First-principles data

SevenNet-l3i5 (machine-learned potential) run on PdKCsI2Cl2 (P2/m) (remark: doubtful: the cell and its end members may not have kept one structure) finished: CsKPdCl4–CsKPdI4 mixing energy (Pmmm endmembers as reference) = -11.42 meV atom⁻¹